DFT results

Q: What does r2SCAN+rVV10 give for a vacuum-separated HfO₂ (011) slab containing 8 cation planes and constructed from the non-centrosymmetric orthorhombic structure (space group Pca2_1) (polar c axis, 1 O adsorbed as peroxide per 37 Å² cell on each surface) (remark: not checked against measurements; includes the effect of the field from its faces' net charge; it may have no barrier to the lower form; rough, as the bare film leaves this phase; only metastable)?
A: The surface peroxide formation energy E_f per extra O atom (bare slab reference, O₂ reservoir, negative if favorable) is 0.826 eV.